Calculated properties

1. monoclinic HfO2 in P21/c, Al on Hf's site next to La on Hf's site, charge -1, spin 1/2, about C1 symmetry, nucleus: Hf with 7 O at 2.02 to 2.30 Å, 3.59 Å from the atom with the most spin: r2SCAN on HSE06 geometries (remark: this charge is never the stable one; the isotropic part lacks core polarization) isotropic component of the ¹⁷⁷Hf hyperfine tensor -9.50 MHz, axial part (A∥ − A_iso)/2 of the ¹⁷⁷Hf hyperfine tensor 0.61 MHz
2. SiO2(101) (α-cristobalite, 4.9 single silanols/nm²), reaction O-H* + Ti(OEt)4 → O-Ti(OEt)3* + EtOH (first ligand exchange), 1.63 nm² supercell: r2SCAN+rVV10 (remark: not checked against measurements) pre-reaction adsorption energy (negative = energetically favorable) -1.49 eV, ΔE from infinitely separated reactants to infinitely separated products -0.96 eV, net energy change from isolated reactants to isolated products at the most favorable site examined -1.12 eV, reaction energy from isolated reactants to adsorbed products (before desorption) -1.76 eV, desorption energy E_des of the gaseous product 0.80 eV